Computed values

Crystal  Space group  Method  Compression modulus [GPa]  expt.
MgPd5Sn  P4/mmm  DFT (PBEsol)  143  -
niobium disulphide  Pa3̄  optPBE-vdW  116  NbS2 (phase not stated): bulk modulus 57 GPa
InIrF₆  R3̄  DFT-LDA  69  -
Sr₂CN₂H₂  P3̄m1  AM05  48  -
Nb₁₀Si₇  P3̄1m  DFT (PBEsol)  201  -
Co₆PtNi₅  Immm  MACE-MPA-0 (machine-learned potential)  224  -
Zn₆SSeTe₄  Cm  Stillinger-Weber (force field)  43  -
Hf₂SnSiO₈  Cmm2  MACE-MPA-0 (machine-learned potential)  205  -